{"formula": "clean RuAl(110) surface", "case": "surface Ru atom (bonded to 6 Al and 4 Ru, and to C of the adsorbate; level with the adsorbate-free surface's top heavy atom) beside reacted hexafluorobutadiene (split into 3 × F (on Al and Ru) and C4F3 (on Al and Ru)), θ = 1.00 nm⁻²", "xc": "RPBE ΔSCF on r2SCAN+rVV10 geometries", "remark": "its lab check passed, but had no case like this; its calibration, in a metal, may not carry over; other products may be lower", "Ru 3d5/2 XPS peak position on a Fermi-referenced binding-energy scale calibrated with one measured line [eV]": 279.20}
{"formula": "Ru(0001), with a quarter layer of O in hcp hollows (2×2)", "case": "surface Ru atom (bonded to H, O and 9 Ru, and to C of the adsorbate; 1.1 Å below the adsorbate-free surface's top heavy atom) beside the adsorbed product of the step Ru(EtCp)2 → C14H17Ru* + H* (Ru(EtCp)2 dissociates at a C-H bond of an ethyl's CH3), coverage 0.99 per nm²", "xc": "PBEsol ΔSCF on r2SCAN+rVV10 geometries", "remark": "its lab check passed, but had no case like this; the product may have lower forms", "Ru 3d5/2 XPS peak position on a Fermi-referenced binding-energy scale calibrated with one measured line [eV]": 280.14, "Ru 3d5/2 CLS relative to the substrate component [eV]": 0.15}